hexagonal GeSb4Te7 [P-3m1] / HSE / calculated VBM–CBM gap 0.50 eV [lab value: GeSb4Te7 (amorphous): optical gap = 0.5 eV (film, optical transmission)]
Ba1 Co1 O4 Si1 [No. 6] / r2SCAN+U / calculated VBM–CBM gap 2.97 eV
F6 Ge1 Pb1 [No. 2] / r²SCAN / calculated VBM–CBM gap 6.22 eV
Ca1 K2 Se4 Zr1 [No. 12] / HSE / calculated VBM–CBM gap 1.59 eV